DFT results

COH(a) → CO(a) + H(a) on the Si-terminated (110) face of Mo3Si / optB88-vdW//rev-vdW-DF2 (remark: not checked against measurements) / ΔE of reaction with adsorbates at infinite separation: -1.09 eV
tantalum nitride [P-6m2, no. 187], F interstitial (F_{i}), most stable site, F next to 3 Ta and 6 N / DFT (r2SCAN) / shortest F-Ta interatomic distance: 1.91 angstrom / shortest F-N interatomic distance: 2.32 angstrom / distance between the F atom and the closest Ta site of the perfect lattice: 1.70 angstrom
H interstitial near the Al2O3/Al0.25Ga0.75N(0001) interface, 2.4 Å into the amorphous Al2O3 from interface 1, the Ga face, (0001), of Al0.25Ga0.75N against Al2O3, bonded to 1 O at charge +1, bonded to 3 Al at charge -1 / TASK (remark: one site in one model; one charge is only metastable; its depth differs with its charge; the same calculation in HSE06 missed its lab check) / defect transition level (+1/0) above EV of Al0.25Ga0.75N: 4.33 eV
aqueous cleavage of the Ti-N bond of Ti(OOH)(OH)2-NHTi(OH)3 (a cluster model of titanium nitride in peroxide) by water, 3 further explicit waters, in pure water, hydrolysis / PBE0-D3(BJ)/SMD//B3LYP-D4 (remark: this method missed its lab check; the metal has fewer neighbors than in many solids, so may react far more easily than its film; the metal may hold too few waters; ωB97M-V's barriers on metals are below measured ones; forms with a further bridge, which can be much lower, were left out) / ΔG‡(25 °C, largest rise from reactants or any earlier minimum): 25.3 kJ mol⁻¹ / per-bond log10 TST rate (rate in s⁻¹) in water alone at T = 25 °C: 8.4
reaction Si2* → 2 Si* on Si-terminated TaSi2(10-12) / harmonic transition-state theory on optB88-vdW//rev-vdW-DF2 (remark: the same calculation in rev-vdW-DF2 missed its lab check on barriers; the saddle has no imaginary mode on a rigid slab; the surface itself rearranges) / log10 of the reverse rate constant in s⁻¹ at 300 °C, per site at unit coverages: 8.8
gas-phase ligand exchange IrCp(CO)2 + AlH3 → IrH(CO)2 + AlH2Cp / PBE0-D3(BJ)//ωB97X-D3(BJ) (remark: not checked against measurements) / heat of reaction ΔH at 298 K: 109.7 kJ mol⁻¹
amorphous SiO2 with 4.1 OH/nm², reaction [C2H2N3]* + HfCp(NMe2)3 → NMe2* + [C2H2N3]Hf(C5H5)(NMe2)2 (HfCp(NMe2)3 = (cyclopentadienyl)tris(dimethylamido)hafnium) at a full inhibitor layer of 1,2,4-triazole (bound by triazole + OH* → C2H2N3* + H2O; 3.4 per nm²), 1.45 nm² cell, gas at 10 Pa / transition-state theory on r2SCAN+rVV10 (remark: not checked against measurements; a higher saddle may lie on the way; an unconfirmed saddle; one patch of a glass that a learned potential made; the by-product is still bonded; the separated products may be too high; the slab has a lower form; with estimated vibrations) / log₁₀ of the net reaction rate per surface site (s⁻¹) at 150 °C, side reactions ignored: 1.3 / log₁₀ of the net reaction rate per surface site (s⁻¹) at 250 °C, side reactions ignored: 0.3 / log₁₀ of the net reaction rate per surface site (s⁻¹) at 350 °C, side reactions ignored: -0.4
clean TiN(100), C atom (bonded to 3 H and N; one of 3 alike) of intact adsorbed NMe3, coverage 0.86 per nm² / r2SCAN+rVV10 / d_min(C–H): 1.09 angstrom / longest C-H bond distance: 1.10 angstrom / carbon–nitrogen bond length: 1.47 angstrom / z − z(top heavy atom of the adsorbate-free surface): 2.9 angstrom
titanium trialuminide [I4/mmm, no. 139], Vac_{Al} migration, self-diffusion, rich limits set by the pure elements or spontaneous vacancies, ignoring other compounds / DFT (r2SCAN) (remark: this method missed its lab check; an upper bound; diffusion in real samples may be far faster) / Ea for diffusion, equilibrium cv, Ti-rich: 2.89 eV / Ea for diffusion, equilibrium cv, Al-rich: 3.47 eV
amorphous InGaZnO_x (In/Ga/Zn molar ratio 3/1/1), In atom (neighbours O at 2.08, 2.14, 2.21, 2.23, 2.26 and 2.35 Å; nearest metal Zn at 3.11 Å; 5.01 Å from the defect) at an O vacancy holding one H (charge 0; as H on metal; the missing O was bonded to 4 In; nearest metals In at 2.1 Å, In at 2.1 Å, In at 2.6 Å, In at 2.6 Å and In at 2.9 Å) / HSE06 on r2SCAN geometries (remark: not checked against measurements; a learned potential made the glass; it may ionize in a larger cell; this method's Ga and In couplings were 30 to 70% too small in two measured radicals; the isotropic part lacks core polarization; this form is never the stable one in HSE06) / ¹¹⁵In isotropic hyperfine coupling constant: 137 MHz / principal ¹¹⁵In hyperfine coupling constant of least magnitude: 135 MHz / ¹¹⁵In hyperfine coupling tensor principal component (intermediate in magnitude): 135 MHz / largest-magnitude eigenvalue of the In-115 hyperfine matrix: 142 MHz
amorphous TiO2 with 4.1 OH/nm², reaction O-H* + TiCl4 → O-TiCl3* + HCl at a full inhibitor layer of aniline (bound by aniline + OH* → C6H6N* + H2O; 2.7 per nm²), less one molecule per cell,, 1.46 nm² cell, gas at 10 Pa / transition-state theory on HSE06-D3(BJ)//r2SCAN+rVV10 (remark: not checked against measurements; one patch of a glass that a learned potential made; with estimated vibrations) / log₁₀ of the net reaction rate per surface site (s⁻¹) at 150 °C, side reactions ignored: -0.4 / log₁₀ of the net reaction rate per surface site (s⁻¹) at 250 °C, side reactions ignored: 2.1 / log₁₀ of the net reaction rate per surface site (s⁻¹) at 350 °C, side reactions ignored: 3.7
NiSi [Pnma], randomly placed interstitial O atoms, 12.0 per 100 lattice sites / DFT (PBEsol) (remark: a cell changed shape, which a film might not allow; not fully relaxed) / crystal density: 5.76 g/cc / (V − V_perfect)/V_perfect at equal number of lattice sites (uncertainty ≥ 0.5 pp): 10.4 %
reaction dmbd* → CH3C(CH)C(CH2)CH3* + H* on Ru(10-11), dmbd: 2,3-dimethylbutadiene / optB88-vdW//rev-vdW-DF2 (remark: the same calculation in rev-vdW-DF2 missed its lab check) / intrinsic activation energy of the surface step, from the adsorbed reactant: 0.48 eV / TS energy vs. gas-phase reactant: -2.13 eV
hafnium silicon telluride [P4/nmm, no. 129], r2SCAN structure / LAK + Boltzmann transport with a constant mean free path (remark: the same calculation in r2SCAN missed its lab check; without dispersion, so weakly bound layers or chains may lie too far apart; so anisotropic that a polycrystal's value can lie far from the mean) / Hall carrier density at 295 K from the absolute value of the average Hall coefficient: 1.06 ×10²² cm⁻³ / 295 K Hall mobility per nm of MFP: 2.09 cm²/(V s)
MoO2I* on Mo(321) / RPBE//rev-vdW-DF2 (remark: the same calculation in rev-vdW-DF2 missed its lab check; some starts fell apart, so it may be short-lived) / energy of adsorption (negative = exothermic): -4.94 eV / ΔEf [Mo(s), HI(g), H2O(g), H2(g) reference]: -3.68 eV
interstitial H in amorphous In-Ga-O with an In/Ga atomic ratio of 2/1, charge -1, as a hydroxyl whose O is bonded to Ga at 2.03 Å, Ga at 2.12 Å, In at 2.24 Å, with the next O 1.7 Å from H / DFT (r2SCAN) (remark: a learned potential made the glass; this method's wavenumbers just missed their lab check) / harmonic O-H stretching frequency: 3363 cm⁻¹ / R_O-H: 0.981 angstrom / Bader charge on H: 0.61 e
Pd5SnP [P4/mmm, no. 123], r2SCAN structure / DFT (r2SCAN) / average Fermi velocity: 6.20 ×10⁵ m/s
wurtzite GaN with Zn on 33.3% of the cation sites and Nb on 16.7% of the cation sites, stress-free, one quasi-random Ga24Zn16Nb8N48 cell / DFT (PBEsol) (remark: not checked against measurements) / thickness coupling coefficient kt²: 5.8 %
bare amorphous InGaZnO4, C atom (in C2H3O2; bonded to 2 O and C) of reacted acetic acid (split into C2H3O2 (on In and Zn) and H (on O)), coverage 0.86 per nm² / r2SCAN ΔSCF on r2SCAN+rVV10 geometries (remark: not checked against measurements; one small patch, and a learned potential made the glass; other products may be lower; less sure, as electrons probably drifted into a level that the hole pulls down) / chemical shift ΔEb of the carbon 1s binding energy relative to carbon bonded to 2 oxygen atoms and to carbon in AcOH vapour: -0.53 eV / ΔBE_final-state(C 1s) vs. C bonded to 2 O and C in AcOH(g): -2.00 eV
amorphous In-Ga-O with In:Ga = 3:1, In atom (bonded to 6 O at 2.10 to 2.25 Å), defect-free, quenched sample 3 / r2SCAN with semicore states (remark: such values missed their lab check, which had only other elements; a learned potential made the glass) / ¹¹⁵In nuclear quadrupole coupling constant (C_Q): 149 MHz
isolated system of one neutral niobium atom and one neutral gold atom, lowest electronic state found, head-on collision, by centre-of-mass energy / scalar-relativistic LDA (remark: not checked against measurements) / internuclear separation at closest approach for E = 1000 eV: 0.728 angstrom / internuclear separation at closest approach for E = 3000 eV: 0.532 angstrom
gas-phase dissociative electron attachment e⁻ + Ta(O)Me2 → Ta(O)Me⁻ + CH3 / ωB97M-V//ωB97X-D3(BJ) (remark: not checked against measurements) / thermochemical onset at 0 K: 2.13 eV
amorphous HfO2 with 6.7 OH/nm², BCl3 adsorbed, 1.19 nm² cell / transition-state theory on r2SCAN+rVV10 (remark: not checked against measurements; includes a surface proton's move; one patch of a glass that a learned potential made) / Arrhenius activation energy of molecular desorption at 250 °C: 2.16 eV / log10(ν_des / s⁻¹) for desorption of the intact molecule at 250 °C: 17.3 / log10 k_des (k_des in s⁻¹) for desorption of the intact molecule at 150 °C: -8.5 / log10 k_des (k_des in s⁻¹) for desorption of the intact molecule at 250 °C: -3.5 / log10 k_des (k_des in s⁻¹) for desorption of the intact molecule at 350 °C: -0.2 / log10 k_des (k_des in s⁻¹) for desorption of the intact molecule at 450 °C: 2.2
wurtzite CoO(0001) with 5.7 bridging OH per nm² (a model of cobalt's native oxide), MoCl5 adsorbed on a full inhibitor layer of aniline (bound by aniline + OH* → C6H6N* + H2O; 3.6 per nm²), 1.40 nm² cell / transition-state theory on r2SCAN+rVV10 (remark: not checked against measurements; it binds more strongly between the inhibitors; the adsorbed precursor is ionized, so this holds only at about one per cell; with estimated vibrations) / Arrhenius activation energy of molecular desorption at 400 °C: 1.73 eV / log10(ν_des / s⁻¹) for desorption of the intact molecule at 400 °C: 16.2 / log10 k_des (k_des in s⁻¹) for desorption of the intact molecule at 250 °C: -0.4 / log10 k_des (k_des in s⁻¹) for desorption of the intact molecule at 400 °C: 3.3 / log10 k_des (k_des in s⁻¹) for desorption of the intact molecule at 550 °C: 5.7